Simulation summary

DD-PBE0 on HSE06 geometries predicts that Mg-site Nb in MgO (magnesia) (charge +2, spin 1/2, about D4h symmetry, nucleus: Nb with 6 O at 2.00 to 2.09 Å, part of the defect and with the most spin) (remark: transition-metal guests' couplings missed their lab check; the orbital term is left out, and may be large) has an anisotropic hyperfine constant b of ⁹³Nb (A∥ = a + 2b) of -109 MHz.